Computed values

PBEsol gives a 2D form of ordered MoSe0.5S1.5 (uniaxially strained by +2.4% along a shortest lattice vector, transverse dimensions unchanged) (remark: doubtful) a hole effective mass (harmonic mean over directions) of 3.111 m0.

AM05 predicts that trigonal GaScCu2O4 in P-3m1 (remark: doubtful) has a hole effective mass (harmonic mean over directions) of 1.062 m0.

PBE predicts that cubic AlSrLi3Te4 in P-43m (under biaxial strain of +2% in the (001) plane, other dimensions fixed) has a hole effective mass (harmonic mean over directions) of 0.847 m0, an E(ε) − E(0) of 4.620 meV/atom and a mean in-plane normal stress in the tension-positive convention of 1.271 GPa.

PBE predicts that RbKAu6S4 in Cm (-2.25% uniaxial strain along [001]) has a hole effective mass (harmonic mean over directions) of 1.558 m0, an E(ε) − E(0) of 0.262 meV/atom and a σ (uniaxial, tension positive) of -0.126 GPa.

PBEsol predicts that TlAlF4 in I4/mcm (+1.5% biaxial strain in the (110) plane) has a hole effective mass (harmonic mean over directions) of 1.281 m0, an E(ε) − E(0) of 2.266 meV/atom and a mean in-plane normal stress in the tension-positive convention of 1.933 GPa.

r2SCAN+D3(BJ) predicts that trigonal Mg3SeTe2 in P3m1 has a hole effective mass (harmonic mean over directions) of 0.595 m0.

PBEsol gives orthorhombic ordered Sc0.5Al0.25In0.25N in Pmm2 ((001)-plane biaxial strain: -0.8%) a hole effective mass (harmonic mean over directions) of 0.587 m0, an E(ε) − E(0) of 2.153 meV/atom and a mean in-plane normal stress in the tension-positive convention of -3.774 GPa.

LDA (VWN) predicts that cubic FeVSb in F-43m (in the unit cell of NbFeSb) (remark: doubtful: the gap is so narrow that the bands may be inverted) has a hole effective mass (harmonic mean over directions) of 1.149 m0.

PBE gives GeSi5 in P3m1 (+2% uniaxial strain along [0001]) a hole effective mass (harmonic mean over directions) of 0.192 m0, an E(ε) − E(0) of 4.329 meV/atom and a σ (uniaxial, tension positive) of 3.331 GPa.

PBE+D3 predicts that rhombohedral InB2P3 in R3 ((11-20)-plane biaxial strain: -1%) has a hole effective mass (harmonic mean over directions) of 0.346 m0.

PBEsol gives monoclinic Nb2YLaO8 in C2 (+2.25% shear, axes [100] and [010]) a hole effective mass (harmonic mean over directions) of 1.808 m0, an E(ε) − E(0) of 1.096 meV/atom and a shear stress τ of 1.211 GPa.

GLLB-SC gives tetragonal ordered Mo0.5W0.5O3 in P4mm (uniaxial strain ε = -3.6% along [110]) (remark: doubtful: the cells may differ in a second way, such as a distortion that only some of them made, so their differences needn't come from the stated change) a hole effective mass (harmonic mean over directions) of 2.180 m0.

revPBE gives monoclinic Au2LiLa3O6 in C2/m a hole effective mass (harmonic mean over directions) of 1.764 m0.

revPBE+D3(BJ) gives tetragonal PbMgO2 in P4mm (remark: doubtful) a hole effective mass (harmonic mean over directions) of 1.024 m0.

PBE gives hexagonal AlRbSiO4 in P6_3 (uniaxial strain ε = +1.5% along [11-20]) (remark: doubtful) a hole effective mass (harmonic mean over directions) of 1.918 m0.

WC predicts that a 2D form of PtZrS2Se2 (+4.5% uniaxial strain along the shortest lattice vector) has a hole effective mass (harmonic mean over directions) of 0.604 m0.

PBEsol predicts that trigonal GeC5 in P3m1 (under biaxial strain of +2.4% in the (0001) plane, other dimensions fixed) has a hole effective mass (harmonic mean over directions) of 0.443 m0, an E(ε) − E(0) of 18.72 meV/atom and a mean in-plane normal stress in the tension-positive convention of 15.75 GPa.

WC gives SnSi3O8 in C2/m (+1% biaxial strain in the (100) plane) a hole effective mass (harmonic mean over directions) of 1.314 m0, an E(ε) − E(0) of 2.520 meV/atom and a mean in-plane normal stress in the tension-positive convention of 4.563 GPa.

RPBE gives tetragonal Ti2PbSrO6 in P4/mmm ((001)-plane biaxial strain: +1.2%) (remark: doubtful) a hole effective mass (harmonic mean over directions) of 1.691 m0.

PBEsol predicts that trigonal ordered In0.5Ga0.5N in P3m1 (uniaxial strain ε = -0.5% along [0001]) (remark: doubtful: the gap is so narrow that the bands may be inverted) has a hole effective mass (harmonic mean over directions) of 0.144 m0.

r2SCAN+D3(BJ)-ATM predicts that orthorhombic SnTi2Ba3O9 in Cmmm (+2.4% strain along the [100] axis, no transverse cell relaxation) (remark: doubtful) has a hole effective mass (harmonic mean over directions) of 1.267 m0.

optB88-vdW predicts that hexagonal ordered Mo0.5W0.5S2 in P-6m2 ((0001)-plane biaxial strain: +0.8%) has a hole effective mass (harmonic mean over directions) of 0.692 m0.

LDA predicts that rhombohedral ordered In0.5Ga0.5S in R3m has a hole effective mass (harmonic mean over directions) of 0.249 m0.

PBE+D3 predicts that tetragonal ZnSnO2 in P4mm has a hole effective mass (harmonic mean over directions) of 0.857 m0.